{"formula": "Zr4Fe2Pt2Bi3Sb", "sg": "C2", "xc": "r²SCAN+rVV10", "remark": "doubtful", "electron effective mass m* [m0]": 2.21}
{"formula": "magnesium cadmium zinc sulfide Mg3Cd2ZnS6", "sg": "P3m1", "xc": "PBEsol", "electron effective mass m* [m0]": 0.20}
{"formula": "Ge2MgO6Zn", "sg": "C2/c", "xc": "r²SCAN+D3(BJ)", "electron effective mass m* [m0]": 0.33}
{"formula": "GeO8S2", "sg": "C2/m", "xc": "MGGAC", "electron effective mass m* [m0]": 0.85}
{"formula": "Cu2HgSiS4", "sg": "I-42m", "xc": "r²SCAN", "electron effective mass m* [m0]": 0.18}
{"formula": "gallium bismuth sulfide GaBiS3", "sg": "P21/m", "xc": "vdW-DF3-opt1", "remark": "doubtful: it relaxed to a cell whose proportions differ from the given one's by over 8%", "electron effective mass m* [m0]": 0.81}
{"formula": "BeCaHP", "sg": "P3m1", "xc": "PBEsol", "electron effective mass m* [m0]": 0.67}
{"formula": "Cl6InSb", "sg": "P312", "xc": "vdW-DF-cx", "electron effective mass m* [m0]": 0.93}
{"formula": "lutetium yttrium oxide LuYO4", "sg": "Cm", "xc": "r²SCAN", "remark": "doubtful", "electron effective mass m* [m0]": 4.79}
{"formula": "silver gold zinc chloride AgAuZnCl4", "sg": "I-4", "xc": "r²SCAN", "electron effective mass m* [m0]": 0.37}
{"formula": "AgAuBa2Se2Te4Y2", "sg": "Amm2", "xc": "WC", "electron effective mass m* [m0]": 0.58}
{"formula": "CdAl4As4S", "sg": "R3m", "xc": "AM05", "electron effective mass m* [m0]": 0.13}
{"formula": "Zn2ZrO4", "sg": "Fd-3m", "xc": "vdW-DF3-opt2", "electron effective mass m* [m0]": 0.37}
{"formula": "Cd2MgPbSSe2Te", "sg": "P1", "xc": "PBEsol", "electron effective mass m* [m0]": 0.29}
{"formula": "Ag2Ga2S3Te", "sg": "C2", "xc": "r²SCAN", "electron effective mass m* [m0]": 0.15}
{"formula": "Zr2SSeTe2", "sg": "R3m", "xc": "r²SCAN+rVV10", "electron effective mass m* [m0]": 1.02}
{"formula": "strontium scandium silver fluoride Sr2ScAgF8", "sg": "I4/mmm", "xc": "PBEsol", "electron effective mass m* [m0]": 0.69}
{"formula": "beryllium mercury sulfide BeHg3S4", "sg": "P-43m", "xc": "HSE06", "electron effective mass m* [m0]": 0.14}
{"formula": "O6SnTeZn", "sg": "P312", "xc": "PBEsol", "electron effective mass m* [m0]": 0.22}
{"formula": "GaAl4P4N", "sg": "P1", "xc": "LMBJ", "remark": "doubtful", "electron effective mass m* [m0]": 0.36}
{"formula": "Mg4STe3", "sg": "R3m", "xc": "r²SCAN", "electron effective mass m* [m0]": 0.26}
{"formula": "barium zinc oxide Ba3ZnO4", "sg": "Cmmm", "xc": "PBEsol", "electron effective mass m* [m0]": 0.34}
{"formula": "Ga3AlP3Sb", "sg": "R3m", "xc": "r²SCAN", "electron effective mass m* [m0]": 0.20}
{"formula": "C4HgN4SSe3Zn", "sg": "P1", "xc": "TASK", "electron effective mass m* [m0]": 3.29}